| Crystal | Symmetry | System | Method | E_surf [J/m^2] |
|---|---|---|---|---|
| La3In4Ge | I4/mcm | (100) surface | r2SCAN+rVV10 | 1.06 |